{"formula": "wurtzite gallium(III) nitride", "case": "antimony atom occupying a nitrogen lattice site (Sb_N), charge +2, spin 1, about C1 symmetry, nucleus: Ga with 3 N at 1.89 to 1.90 Å and 1 Sb at 2.51 Å, 2.51 Å from the atom with the most spin", "xc": "PBEsol on HSE06 geometries", "remark": "the ground state is unsure; the isotropic part lacks core polarization", "isotropic ⁶⁹Ga hyperfine coupling a [MHz]": -26.3, "axial ⁶⁹Ga hyperfine coupling b (A∥ = a + 2b) [MHz]": 16.7}